First-principles data

Formula	Space group	Functional	Remark	Enthalpy of mixing ΔH_mix from the I-42m end members In₃GaSe₄ and Al₃GaSe₄ [meV/atom]
AlIn₂GaSe₄	I222, no. 23	PBEsol	doubtful: the cell and its end members may not have kept one structure	81.88